First-principles data

According to DFT-HSE06, orthorhombic Ca3PbS4 in Cmmm, No. 65 has a computed least direct gap of 3.30 eV, a density of 3.92 g/cm³ and an energy above competing phases of 19 meV/atom.
According to DFT-r2SCAN, K2Hf(BO3)2 in P-3m1 has a volume of 14 Å³/atom.
At the DFT-r2SCAN level, orthorhombic NbWCN in Pmm2, No. 25 shows a magnetic moment of 0.0 μB/atom.
At the DFT-HSE06 level, BaPb2As2 in P-3m1 shows a computed least direct gap of 0.22 eV.
At the DFT-r2SCAN level, orthorhombic SnOsS in Pmn21, No. 31 (remark: without LO-TO splitting) shows a highest zone-center phonon of 418 cm-1.
According to DFT-r2SCAN, tetragonal LaOsN2 in P4/mmm, No. 123 has a magnetic moment of 0.0 μB/atom.
According to r2SCAN+rVV10, rhombohedral Pb3GeTe4 in R3m, No. 160 has a density-of-states mass of the electrons of 0.30 mₑ, an electron mass in the lightest direction of 0.27 mₑ, an electron mass in the heaviest direction of 0.37 mₑ, an electrons' distance to the next band at their edge of 0.24 eV, a density-of-states mass of the holes of 0.61 mₑ and a hole mass in the lightest direction of 0.41 mₑ.
At the DFT-r2SCAN level, tetragonal aluminum arsenate in I41md, No. 109 shows a hole mass in the heaviest direction of 1.98 mₑ, a holes' distance to the next band at their edge of 0.63 eV, an electrons' least distance to the next band, among the states near their edge of 2.83 eV and a holes' least distance to the next band, among the states near their edge of 0.57 eV.
According to DFT-r2SCAN, cubic Cs2RbBiF6 in Fm-3m, No. 225 has a formation energy of -2.8 eV/atom.
At the r2SCAN+rVV10 level, orthorhombic BaYbCdSb2 in Cmc21, No. 36 shows a magnetic moment of 0.0 μB/atom.
At the DFT-r2SCAN level, cubic Tl2Pb2O3 in I213, No. 199 shows a density-of-states mass of the electrons of 1.82 mₑ, an electron mass in the lightest direction of 1.13 mₑ, an electron mass in the heaviest direction of 1.13 mₑ, an electrons' distance to the next band at their edge of 0.00 eV, a density-of-states mass of the holes of 0.93 mₑ and a hole mass in the lightest direction of 1.00 mₑ.
According to DFT-PBEsol, hexagonal Cu5Al in P-62m, No. 189 has a phonon-limited resistivity at 300 K along the best direction of 3.00 μΩ cm, a ratio of the highest to the lowest resistivity by direction of 1.29, a phonon-limited resistivity at 77 K by Ziman's formula of 0.50 μΩ cm, a rise of the phonon-limited resistivity with temperature at 300 K of 0.37 % per K, a Drude lifetime of the electrons at 300 K of 22.0 fs and a plasma energy in PBEsol of 7.93 eV.
At the r2SCAN+rVV10 level, orthorhombic CrTe2I in Cmcm, No. 63 shows a density-of-states mass of the electrons of 0.77 mₑ, an electron mass in the lightest direction of 0.61 mₑ, an electron mass in the heaviest direction of 1.07 mₑ, an electrons' distance to the next band at their edge of 1.20 eV, a density-of-states mass of the holes of 0.48 mₑ and a hole mass in the lightest direction of 0.23 mₑ.
At the DFT-r2SCAN level, orthorhombic lead zirconate in Amm2, No. 38 shows an electron effective mass of 0.37 m_e.
At the DFT-r2SCAN level, cubic ZrPtSn in F-43m, No. 216 shows a volume of 22 Å³/atom.
At the HSE06 with spin-orbit coupling level, rhombohedral tin selenide in R-3m, No. 166 shows a band gap by HSE06 with spin-orbit coupling of 0.05 eV, an inversion energy by HSE06 (negative if inverted) of -0.05 eV and a topological band gap by HSE06 of 0.05 eV.